DFT results

Q: What does DFT (PBEsol) give for Na2Cd3SeS3 (space group R3m)?
A: The CBM effective mass is 0.15 m_e.